Compound; Symmetry; System; Method; Remark; Result; expt.
holmium tin oxide pyrochlore; -; (110) slab, top layer half a plane of O, then half a plane of HoSn, half a plane of O and HoSnO₃; r2SCAN; -; surface energy 1.41 J/m²; -
m-hafnium dioxide; -; La_Hf–Y_Hf center; HSE06; the host may rearrange around La_Hf–Y_Hf(0); binding energy (positive if they attract) (La_Hf(0) + Y_Hf(0) → La_Hf–Y_Hf(0)) 0.96 eV; -
SrMn(CO₃)₂; R3̄; (011̄2) slab, top layer half a plane of O, then C, O, half a plane of O and SrMn, from the bulk band edges; r²SCAN+U; -; electron affinity 2.07 eV; -
α-calcium pentafluoroaluminate; -; La_Ca; r²SCAN with HSE06 band edges; further charges may be stable; "zero phonon line (hole capture at charge -1) 8.29 eV; relaxation energy (hole capture at charge -1) 1.95 eV; emission peak if radiative (hole capture at charge -1) 6.34 eV; emission width at 300 K (hole capture at charge -1) 0.85 eV"; -
Ba₂SrRuO₆; I4/m; (101) slab, top layer half a plane of Sr, then O; r2SCAN; -; work function 2.39 eV; -
zinc-blende ZnS; F-43m; Cl on S's site next to Cl on S's site; r2SCAN; the host may rearrange around Cl_S–Cl_S(0); metastable transition level above valence band (+1/0) 1.84 eV; -
SrGeOSe₂; P2₁2₁2₁; (011) slab, top layer Sr, then Se; r2SCAN; -; surface energy 0.58 J/m²; -
LaPt₂Si₂; P4/nmm; V_Si⁰, site 2b at 0.75 0.25 0.5, Si-rich; r2SCAN; -; "unrelaxed formation energy 1.80 eV; change of net moment 0.0 μB"; -
clinopyroxene zinc metasilicate; -; (110) slab, top layer O (out of SiO₂), then SiO (out of SiO₂) and O; r2SCAN; -; surface energy 1.15 J/m²; -
ZrSi2O6; C2/c; P on Si's site; r²SCAN with HSE06 band edges; further charges may be stable; "unpaired electrons (charge +1) 0.00; unpaired electrons (charge 0) 1; unpaired electrons (charge -1) 0.00"; -
kagome iron monostannide; P6/mmm; (101̄1) slab, top layer half a plane of Fe, then Sn; r2SCAN; -; outer atoms move out from slab middle (Fe) -0.20 Å; -
Sm; Fm-3m; (110) surface, ending in Sm over Sm; r2SCAN; -; work function 2.96 eV; Sm (rhombohedral, R-3m): work function = 2.7 eV